First-principles data

an α-In2Se3-type monolayer of AlGaSeTe2 (Te-Al-Se-Ga-Te from the bottom), relaxed from a polar start, fourfold metal below and sixfold above | HSE06 on r2SCAN+rVV10 geometries (remark: not checked against measurements; the polar form is unstable; another form is lower than the polar one) | computed band gap E_g: 1.2 eV
all-amorphous HfO2-on-Al2O3 stack, interstitial H (charge +1; 4.9 Å into the amorphous Al2O3 from the interface; nearest its centre are H at 0.0 Å, O at 1.0 Å and O at 1.4 Å) in a stack | PBEsol on HSE06 geometries (remark: atoms' shifts narrowly missed their lab check; one small model of the interface) | defect-induced chemical shift of the oxygen 1s binding energy (initial state, one atom, 2nd highest value among 3 environments at 3.3 Å from the defect centre): 0.29 eV | defect-induced chemical shift of the oxygen 1s binding energy (initial state, one atom, highest value among 3 environments at 3.3 Å from the defect centre): 0.48 eV | initial-state O 1s core-level shift (CLS) in binding energy due to the defect for a single atom at 3.5 Å from its centre (lower in value of 2 inequivalent sites there): 0.33 eV | initial-state O 1s core-level shift (CLS) in binding energy due to the defect for a single atom at 3.5 Å from its centre (higher in value of 2 inequivalent sites there): 0.47 eV
amorphous Ga-Zn-O with Ga:Zn = 5:1, O atom (bonded to 3 Ga; 3.51 Å from the defect) at interstitial H (charge +1; as a hydroxyl; nearest metals Ga at 2.4 Å, Zn at 2.5 Å, Zn at 2.5 Å, Ga at 2.6 Å and Ga at 2.8 Å) | LAK on r2SCAN geometries (remark: such values missed their lab check; a learned potential made the glass) | ¹⁷O C_Q: 4.07 MHz
wurtzite AlN [P63mc, No. 186], C-on-N substitution next to a Mg-on-Al substitution, charge -1, spin 1/2, about C3v symmetry, nucleus: C with 3 Al at 1.91 Å and 1 Mg at 2.16 Å, part of the defect and with the most spin | PBEsol on HSE06 geometries | isotropic ¹³C hyperfine coupling constant: 29.1 MHz | b(¹³C) (where A∥ = a + 2b): 53.4 MHz | Voronoi atomic spin population ρ: 0.612 electrons
Sc-doped Σ7 (321)[-111] symmetric tilt grain boundary in bcc Mo, 1 solute atom per 0.93 nm² | r²SCAN (remark: only its sign was checked against measurements) | free-surface minus interface segregation energy per solute atom (Rice-Wang, negative = embrittling), with the solute at its as-cleaved surface site: -0.26 eV | ΔW_sep per unit area, no solute redistribution after cleavage: -0.04 J/m²
bare cubic TaN(100), distorted, C atom (bonded to H and 2 C, and to Ta of the surface; C-C 1.37 to 1.48 Å, C-surface Ta 2.82 Å; one of 4 alike) of intact adsorbed benzene, coverage 0.65 per nm² | r2SCAN ΔSCF on r2SCAN+rVV10 geometries (remark: not checked against measurements; the thin slab distorts; the surface is metastable, as it has a lower form; the slab is probably too thin, so it may be 0.4 eV off) | core-level C 1s binding-energy shift (relative to C bonded to H and 2 C in gaseous C6H6, after adding the adsorbate-free surface's work function): -2.42 eV | initial-state part of the C 1s shift (relative to C bonded to H and 2 C in gaseous C6H6, after adding the adsorbate-free surface's work function): 0.35 eV | final-state (screening) part of the C 1s shift (relative to C bonded to H and 2 C in gaseous C6H6, after adding the adsorbate-free surface's work function): -2.77 eV
wurtzite ZnO [P63mc, No. 186], Cu-on-Zn substitution next to a N-on-O substitution, charge -1, spin 1/2, about C3v symmetry, nucleus: Zn with 1 N at 1.92 Å and 3 O at 2.01 to 2.03 Å, 3.09 Å from the atom with the most spin, mean of 3 alike | HSE (remark: the isotropic part lacks core polarization) | smallest-magnitude principal value of the ⁶⁷Zn hyperfine tensor: -4.22 MHz | zinc-67 hyperfine interaction along the principal axis of intermediate coupling strength: -5.12 MHz | largest-magnitude principal value of the ⁶⁷Zn hyperfine tensor: -7.03 MHz
fourth transition state in the aqueous cleavage of the Zr-O bond of Zr(OSiH3)2(OH)-OSiH3 (a cluster model of a silicate of Zr) by HF2⁻, 3 further explicit waters, etchant at 1 mol/L, a path on which the metal first binds the new group; at this point: Zr-O breaks | ωB97M-V/SMD//B3LYP-D4 | WBI(Zr–O_leaving): 0.04 | charge of the central Zr in Knizia's intrinsic atomic orbital scheme: 1.81 e | IAO-derived partial atomic charge on the O being displaced: -0.89 e
α-SiO2 (cristobalite) (101) functionalized with 4.9 NH2 groups per nm², etch step (*O)3Si(NH2) + HF(g) → (*O)3SiF + NH3(g) (HF replacing NH2), simulation box with 1.63 nm² in-plane area | HSE06-D3(BJ)//r2SCAN+rVV10 with a ωB97M-V cluster correction (remark: r2SCAN+rVV10 missed its lab check on barriers; the surface is metastable, as it has a lower form) | ΔE‡ relative to the adsorbed reactants: 0.97 eV | transition state energy E_TS referenced to the free reactants: 0.36 eV | reverse barrier from the adsorbed products: 1.38 eV
non-crystalline HfO2 carrying 6.7 OH per nm² of surface, surface O atom (bonded to 2 Hf, and to C of the adsorbate; 2.2 Å below the adsorbate-free surface's top heavy atom) beside intact adsorbed CH2, 0.84 nm⁻² coverage | r2SCAN+rVV10 (remark: one small patch, and a learned potential made the glass; at best metastable, as a reacted form is lower; a bond of the surface opens) | smallest bonded O–Hf distance: 2.13 Å | distance from O to its farthest bonded Hf neighbor: 2.16 Å | O–C(ads) bond length: 1.44 Å
amorphous In-Zn-O with In:Zn = 1:5, metal with a share of the trapped electrons at interstitial H (charge -1; with two electrons trapped on metals) | LAK ΔSCF on r2SCAN geometries (remark: not checked against measurements; a learned potential made the glass; without the cell's charged background, about 0.2 eV higher per unit of positive charge; most sites may ionize in a larger cell; most sites include a lasting rearrangement of the glass; most sites are probably less stable than at charge +1) | average In 3d chemical shift at 14 indium sites from the mean indium binding energy in the defect-free film: -0.57 eV | min. ΔBE(In 3d) (14 In sites, vs. mean In BE of the defect-free film): -1.00 eV | XPS binding-energy shift of In 3d from the indium average in the defect-free film (highest value among 14 sites where the probed atom is In): 0.06 eV | mean In 3d core-level binding-energy shift over the 7 sites bonded to 3 O (relative to the In mean in the defect-free film): -0.50 eV | mean In 3d core-level binding-energy shift over the 6 sites bonded to 4 O (relative to the In mean in the defect-free film): -0.65 eV
C [Fd-3m], Be on C's site next to interstitial H, charge 0, spin 1/2, about Cs symmetry, nucleus: C with 3 C at 1.50 to 1.51 Å, 1 H at 1.65 Å and 1 Be at 1.80 Å, with the most spin | DD-PBE0 on HSE06 geometries (remark: probably depends on the cell's size) | isotropic ¹³C hyperfine coupling constant: 51.0 MHz | b(¹³C) (where A∥ = a + 2b): 31.7 MHz | Voronoi atomic spin population ρ: 0.243 electrons